Ni₂Sc₃Si (space group Fd3̄m) | r²SCAN | theoretical density: 4.81 g/cm^3 | energy relative to competing phases: 26 meV atom⁻¹ | atomization energy per atom: 4.96 eV/atom | DOS(E_F): 0.33 per eV per atom
AuS₂Sc (space group R3̄m) | GGA-PBE | theoretical density: 5.48 g/cm^3 | energy relative to competing phases: 24 meV atom⁻¹ | atomization energy per atom: 4.54 eV/atom